Simulation summary

crystal, space group, case, method, remark, result
KFeCr₂O₈, C2/m, "neutral missing Cr atom, 36-site supercell", r²SCAN, not the ground state, mean radial shift ⟨Δr⟩ of the defect's first neighbours (negative if inward) -0.352 Å; displacement d_max of the most displaced host atom 1.673 Å
Sc₄Si₃Ge, Cm, -, PBEsol, -, volume 18 Å3/atom